Simulation summary

optB88-vdW//r²SCAN+rVV10 predicts that the reaction O-H* + Mo(NtBu)2(NMe2)2 → O-Mo(NtBu)2(NMe2)* + HNMe2 (Mo(NtBu)2(NMe2)2 = bis(tert-butylimido)bis(dimethylamido)molybdenum) at a full inhibitor layer of acetic acid (bound by AcOH + OH* → C2H3O2* + H2O; 3.4 per nm²), less one molecule per cell, on a-SiO₂ with an OH site density of 4.1 sites/nm² (1.45 nm² cell) (remark: not checked against measurements; an unconfirmed saddle; one patch of a glass that a learned potential made; the slab has a lower form) has an apparent barrier (transition state vs. separated reactants) of -1.21 eV and an activation energy from the adsorbed state of 0.09 eV.

optB88-vdW//r²SCAN+rVV10 predicts that the reaction [C4H7O]* + Ru(PhEt)(Et-chd) → [C4H7O]Ru(PhEt)* + Et-chd (Ru(PhEt)(Et-chd) = (1-ethyl-1,4-cyclohexadiene)(ethylbenzene)ruthenium) at a full inhibitor layer of butanal (bound by butanal → C4H7O* + ½ H2; 3.8 per nm²) on pristine Ru(0001) (1.57 nm² cell) (remark: not checked against measurements; from a constrained structure, not a true saddle) has an apparent barrier (transition state vs. separated reactants) of 1.19 eV and an activation energy from the adsorbed state of 2.27 eV.

optB88-vdW//r²SCAN+rVV10 predicts that the reaction [CO2]H* + RuO4 → [CO2]ORuO2(OH)* at a full inhibitor layer of HCOOH (bound by HCOOH + NH2* → CHO2* + NH3; 4.3 per nm²) on amorphous Si₃N₄ with 4.3×10¹⁴ cm⁻² NH₂ and 4.3×10¹⁴ cm⁻² NH (1.16 nm² cell) (remark: not checked against measurements; its edge-sharing tetrahedra may be unusually reactive; one patch of a glass that a learned potential made; the slab has a lower form) has an apparent barrier (transition state vs. separated reactants) of 0.21 eV, an activation energy from the adsorbed state of 0.81 eV and an energy change of reaction from isolated reactants to adsorbed products of -1.92 eV.

optB88-vdW//r²SCAN+rVV10 gives the reaction Hf(NO3)4 → HfN4O12* (with its ring open) at a full inhibitor layer of bis(dimethylamino)dimethylsilane (bound by SiMe2(NMe2)2 → SiC4H12N* + C2H6N*; 1.3 per nm²) on pristine W(110) (1.48 nm² cell) (remark: not checked against measurements) an apparent barrier (transition state vs. separated reactants) of -2.85 eV.

r²SCAN+rVV10 predicts that the reaction O-H* + MoCl5 → O-MoCl4* + HCl at a full inhibitor layer of acetic acid (bound by AcOH + OH* → C2H3O2* + H2O; 6.7 per nm²), less one molecule per cell, on a-HfO₂ with an OH site density of 6.7 sites/nm² (1.19 nm² cell) (remark: not checked against measurements; a surface atom is drawn up, over an unknown barrier; from a constrained structure, not a true saddle; one patch of a glass that a learned potential made) has an apparent barrier (transition state vs. separated reactants) of 1.44 eV, an activation energy from the adsorbed state of 2.93 eV and a shift of the transition-state energy by the inhibitor, inhibited less uninhibited surface, each at its best site of 3.39 eV.

optB88-vdW//r²SCAN+rVV10 gives the reaction [C2H5O]* + Mo(cht)(CO)3 → [C2H5O]Mo(cht)(CO)2* + CO (Mo(cht)(CO)3 = tricarbonyl(cycloheptatriene)molybdenum) at a full inhibitor layer of ethanol (bound by EtOH + OH* → C2H5O* + H2O; 5.4 per nm²), less one molecule per cell, on amorphous Al2O3 with 7.2 OH per nm² (1.11 nm² cell) (remark: not checked against measurements; a spectator ligand has slipped on or left its metal; from a constrained structure, not a true saddle; one patch of a glass that a learned potential made; the slab has a lower form) an apparent barrier (transition state vs. separated reactants) of 0.25 eV and an activation energy from the adsorbed state of 1.42 eV.